Computed values

Task: estimate the HLE17 result for a (101) film of Ca4PtAu (about 12 Å thick ({111} on the underlying cubic axes)).
Answer: DOS near EF (about ±0.2 eV) 0.397 states/eV per atom

Task: estimate the r²SCAN result for Bi2Ca6Pd [P-62m, #189].
Answer: DOS near EF (about ±0.2 eV) 0.636 states/eV per atom

Q: What does r²SCAN give for a (11-20) film of Y4PdCu2Zn (about 7 Å thick ({110} on the underlying cubic axes))?
A: The DOS near EF (about ±0.2 eV) is 0.811 states/eV per atom.

Task: estimate the r²SCAN result for Al5Co2NiRu2(11-20) surface [R-3m, #166] (slab thickness = 4.1 Å).
Answer: DOS near EF (about ±0.2 eV) 0.658 states/eV per atom, spin polarization around the Fermi energy -19.67 % and largest atomic spin magnetic moment 1.653 μB

Task: estimate the PBEsol result for a slab model of the (100) surface of dicobalt nitride (about 8 Å thick, with copper in place of the outermost cobalt).
Answer: DOS near EF (about ±0.2 eV) 0.880 states/eV per atom

Q: What does r²SCAN give for Br6Rb2W(111) surface [Fm-3m, #225] (slab thickness = 17.9 Å)?
A: The DOS near EF (about ±0.2 eV) is 1.280 states/eV per atom.

Q: What does r²SCAN+rVV10 give for the (110) surface of V3Cr5 [P4/mmm] (4.0 Å film)?
A: The DOS near EF (about ±0.2 eV) is 1.726 states/eV per atom.

Q: What does SCAN+rVV10 give for a slab model of the (001) surface of Pd2Te (film thickness ~12 Å)?
A: The DOS near EF (about ±0.2 eV) is 0.532 states/eV per atom.

Task: estimate the HSE06 result for GaNTi6(11-20) surface [R-3, #148] (slab thickness = 7.7 Å).
Answer: DOS near EF (about ±0.2 eV) 0.706 states/eV per atom

Task: estimate the BEEF-vdW result for GeHfIr(100) surface [Pnma, #62] (slab thickness = 12.9 Å).
Answer: DOS near EF (about ±0.2 eV) 0.459 states/eV per atom

Q: What does HSE06 give for the (101) surface of Pd3ZnIn2 [P4/mmm] (12.0 Å film)?
A: The DOS near EF (about ±0.2 eV) is 0.284 states/eV per atom.

Q: What does r²SCAN+rVV10 give for CoSn8 [P-62m]?
A: The DOS near EF (about ±0.2 eV) is 0.508 states/eV per atom.

Task: estimate the rev-vdW-DF2 result for TiS2 [R3m].
Answer: DOS near EF (about ±0.2 eV) 0.667 states/eV per atom and average electron speed at the Fermi level 1.435 10⁵ m/s

Task: estimate the r²SCAN+SOC result for C4Sc2Ta3(001) surface [C2/m, #12] (slab thickness = 20.6 Å).
Answer: DOS near EF (about ±0.2 eV) 0.309 states/eV per atom

Task: estimate the PBEsol result for Fe3Pt(100) surface [I4/mmm, #139] (slab thickness = 9.1 Å).
Answer: DOS near EF (about ±0.2 eV) 1.110 states/eV per atom, spin polarization around the Fermi energy -54.96 % and largest atomic spin magnetic moment 2.966 μB

Task: estimate the PBEsol result for GaMgSc(10-10) surface [P63/mmc, #194] (slab thickness = 16.4 Å).
Answer: DOS near EF (about ±0.2 eV) 0.679 states/eV per atom

Q: What does rVV10 give for a 2D form of S2SnTe2Zr [Pm, #6] (N = 3 layers)?
A: The DOS near EF (about ±0.2 eV) is 0.296 states/eV per atom.

Q: What does PBEsol give for CoCu7(010) surface [P21/m, #11] (slab thickness = 6.2 Å)?
A: The DOS near EF (about ±0.2 eV) is 0.609 states/eV per atom and the spin polarization around the Fermi energy is -41.84 %.

Q: What does r²SCAN give for BaIn3Pt(100) surface [I4mm, #107] (slab thickness = 7.1 Å) (remark: doubtful)?
A: The DOS near EF (about ±0.2 eV) is 0.581 states/eV per atom.

Q: What does HSE06 give for LaNb2O6 [C2/m, #12]?
A: The DOS near EF (about ±0.2 eV) is 0.066 states/eV per atom.

Q: What does HISS give for Au3CuHf2(110) surface [P4mm, #99] (slab thickness = 9.8 Å) (remark: doubtful)?
A: The DOS near EF (about ±0.2 eV) is 0.179 states/eV per atom.

Task: estimate the HSE06 result for the (100) surface of Hf4Se [I-42d] (12.4 Å film).
Answer: DOS near EF (about ±0.2 eV) 0.454 states/eV per atom

Q: What does PBEsol give for AlFe5Ti4(110) surface [P4/mmm, #123] (slab thickness = 4.1 Å) (remark: doubtful)?
A: The DOS near EF (about ±0.2 eV) is 1.309 states/eV per atom, the spin polarization around the Fermi energy is -48.77 % and the largest atomic spin magnetic moment is 1.670 μB.

Task: estimate the PBEsol result for a slab model of the (100) surface of GeLaMg2Sn (about 9 Å thick, with aluminum in place of the outermost magnesium).
Answer: DOS near EF (about ±0.2 eV) 0.565 states/eV per atom